Computed values

| Formula | Symmetry | System | Method | Isotropic hyperfine parameter a for ¹⁷O [MHz] | Uniaxial hyperfine constant b of the oxygen-17 nucleus (A∥ = a + 2b) [MHz] | C_Q(¹⁷O) [MHz] | Local spin population from Voronoi analysis [electrons] |
|---|---|---|---|---|---|---|---|
| α-quartz SiO2 | - | germanium–carbon complex (Ge_Si–C_O), charge -1, spin 1/2, about C1 symmetry, nucleus: O with 2 Si at 1.61 to 1.62 Å, 3.53 Å from the atom with the most spin | PBEsol on HSE06 geometries | -3.30 | -0.69 | -5.32 | 0.010 |
| monoclinic HfO2 | - | substitutional niobium impurity at the hafnium site, charge -1, spin 1, about C1 symmetry, nucleus: O with 3 Hf at 2.12 to 2.23 Å and 1 Nb at 2.22 Å, 2.22 Å from the atom with the most spin | PBEsol on HSE06 geometries | 0.80 | -2.36 | -1.11 | 0.063 |
| rutile TiO2 | - | substitutional iron impurity at the titanium site, charge 0, spin 2, about D2h symmetry, nucleus: O with 3 Ti at 1.95 to 1.96 Å, 4.54 Å from the atom with the most spin, mean of 2 alike | PBEsol on HSE06 geometries | -0.50 | -0.26 | 0.89 | 0.006 |
| InGaZnO4 | P2/m, monoclinic | substitutional silver impurity at the gallium site, Ga and Zn ordered in rows, charge -1, spin 1/2, about Cs symmetry, nucleus: O with 2 Zn at 1.91 Å, 1 Ga at 1.96 Å and 1 Ag at 2.23 Å, 2.23 Å from the atom with the most spin | DD-PBE0 on HSE06 geometries | -23.5 | -11.5 | 0.47 | 0.062 |